Computed values

formula & space group & system & method & remark & result & experimental value \\
\hline
(101) PtBa6GeP surface & #5 & - & r2SCAN meta-GGA & perhaps lowered by a distortion & surface energy γ 0.33 J/m2 & - \\
Cu3CsO2 & #164 & temperature: 900, bands: hse06, carriers: electrons, doping: 19 & r²SCAN's bands fitted to HSE06's (with spin-orbit coupling) & - & E_g used (HSE06+SOC) 2.84 eV & - \\
Be3ZnSe4 & #115 & carriers: holes & full matrix elements in PBEsol, on HSE06's bands & - & hole mobility calculated with full matrix elements 160 cm2/V·s & - \\
Mn2LuPbTe8 & #156 & - & r²SCAN+rVV10 & - & calculated density 6.82 g/cm3; E_compound − E_competing phases 118 meV atom⁻¹; cohesive energy E_c 3.38 eV per atom; DOS at E_F 0.26 per eV per atom & - \\
BiSb (bismuth antimonide) & #44 & - & r²SCAN+rVV10 & - & calculated density 8.31 g/cm3; E_compound − E_competing phases 9 meV atom⁻¹; cohesive energy E_c 2.68 eV per atom; DOS at E_F 0.03 per eV per atom & BiSb (R-3m): density = 8.392 g/cm³ (284.15 K, specific gravity of Bi-Sb alloy) \\
Ca5P8 & C2/m & - & r2SCAN meta-GGA & - & calculated density 2.54 g/cm3; E_compound − E_competing phases -43 meV atom⁻¹; cohesive energy E_c 3.97 eV per atom & - \\
MnZnS2 & #122 & - & r2SCAN meta-GGA & - & volume per atom 20.4 Å³ per atom & - \\
V2Mg4O9 & #165 & - & Boltzmann equation in the hybrid HSE06 & - & relative coherence contribution to the lattice thermal conductivity at 300 K (BTE, HSE06) 18.63 %; ratio of κ_L along the most conductive direction to that along the least conductive at 300 K (Boltzmann transport, HSE06) 1.14; HSE06 Boltzmann-transport lattice thermal conductivity κ_l along the poorest-conducting direction at 300 K 4.70 W/(m·K); average phonon linewidth-to-frequency ratio at 300 K from the Boltzmann transport equation with HSE06 2.95 %; average lattice thermal conductivity at 300 K from the Boltzmann transport equation (HSE06) 4.92 W/(m·K); HSE06 mean lattice thermal conductivity κ_lat at 300 K including boundary scattering in 20 nm grains 2.8 W/(m·K) & - \\